Calculations on RbLiO (P4/nmm) with r2SCAN+rVV10 yield a density ρ of 4.04 g/cm^3, an energy relative to competing phases of 20 meV atom⁻¹ and an atomization energy per atom of 3.32 eV per atom. With DFT-r2SCAN, we obtain for CuZr₈N₈S₅ (P2/m) a density ρ of 5.41 g/cm^3, an energy relative to competing phases of 37 meV atom⁻¹, an atomization energy per atom of 6.45 eV per atom and an electronic DOS g(EF) of 0.18 per eV per atom. With DFT-r2SCAN, we obtain for OsIrAl₃ (I4mm) a density ρ of 11.26 g/cm^3, an energy relative to competing phases of 56 meV atom⁻¹, an atomization energy per atom of 5.94 eV per atom and an electronic DOS g(EF) of 0.25 per eV per atom. Calculations on ordered ZnIn₀.₅Ga₀.₅AsTe (Pm) with r2SCAN+rVV10 yield a density ρ of 5.62 g/cm^3 and an atomization energy per atom of 2.96 eV per atom. Calculations on KNa₅Ba₃O₆ (P2₁/m) with r2SCAN+rVV10 yield a density ρ of 4.23 g/cm^3, an energy relative to competing phases of 22 meV atom⁻¹ and an atomization energy per atom of 3.95 eV per atom. With r2SCAN+rVV10, we obtain for Sr₅TaSbN₄ (P4/nmm) a density ρ of 5.21 g/cm^3, an energy relative to competing phases of 295 meV atom⁻¹ and an atomization energy per atom of 4.62 eV per atom. Calculations on CuPt14TcO16 (P-1) with DFT-r2SCAN yield a density ρ of 12.75 g/cm^3, an energy relative to competing phases of 158 meV atom⁻¹ and an atomization energy per atom of 4.66 eV per atom. With DFT-r2SCAN, we obtain for NiSn4Te2 (P-3m1) a density ρ of 6.82 g/cm^3, an atomization energy per atom of 3.26 eV per atom and an electronic DOS g(EF) of 0.661 per eV per atom.